Computed values

Formula  Case  Theory  Remark  Result
EtOH adsorbed on fluorinated anatase TiO2(101), with 5.2 terminal F and 5.2 bridging F per nm²  associative (non-dissociative) adsorption at 0.86 nm⁻²  HSE06-D3//r²SCAN+rVV10  not checked against measurements  adsorption energy, defined as E(adsorbate/surface) − E(surface) − E(free adsorbate) -0.55 eV
HNEtMe adsorbed on bare Cu(111)  associative (non-dissociative) adsorption at 1.14 nm⁻²  r²SCAN+rVV10  this method missed its lab check  adsorption energy, defined as E(adsorbate/surface) − E(surface) − E(free adsorbate) -1.07 eV
GaEt3 adsorbed on bare bixbyite Y2O3(111)  associative (non-dissociative) adsorption at 0.52 nm⁻²  HSE06-D3//r²SCAN+rVV10  not checked against measurements  adsorption energy, defined as E(adsorbate/surface) − E(surface) − E(free adsorbate) -2.70 eV
hexafluoroacetylacetone (enol) adsorbed on bare β-Ga2O3(010)  coverage 0.73 per nm², intact  HSE06-D3//r²SCAN+rVV10  not checked against measurements; the surface is metastable, as it has a lower form; at best metastable, as a reacted form is lower in r2SCAN+rVV10; a bond of the surface opens  adsorption energy, defined as E(adsorbate/surface) − E(surface) − E(free adsorbate) -2.45 eV
(CH3)2NH adsorbed on the clean Ni(111) surface  associative (non-dissociative) adsorption at 1.20 nm⁻²  r²SCAN+rVV10  this method missed its lab check  adsorption energy, defined as E(adsorbate/surface) − E(surface) − E(free adsorbate) -1.33 eV
Zr(NMe2)4 adsorbed on Si(100)-(2×1), with one OH and one H on each dimer, and every OH on the same side of the row  associative (non-dissociative) adsorption at 0.85 nm⁻²  RPBE-D3//r²SCAN+rVV10  not checked against measurements; at best metastable, as a reacted form is lower in r2SCAN+rVV10  adsorption energy, defined as E(adsorbate/surface) − E(surface) − E(free adsorbate) -1.10 eV
HCOOH* on CO-precovered Rh(111), 9.9 CO nm⁻²  1.01 nm² of surface per periodic cell  optB88-vdW//rev-vdW-DF2  the same calculation in rev-vdW-DF2 missed its lab check on clean surfaces  energy of adsorption (negative = exothermic) -0.97 eV
benzotriazole adsorbed on dried amorphous SiO2, with strained, exposed Si and 1.4 free OH per nm²  associative (non-dissociative) adsorption at 0.69 nm⁻²  ωB97M-V//r²SCAN+rVV10  the same calculation in r2SCAN+rVV10 missed its lab check; one small patch, and a learned potential made the glass; the surface is metastable, as it has a lower form  adsorption energy, defined as E(adsorbate/surface) − E(surface) − E(free adsorbate) -1.72 eV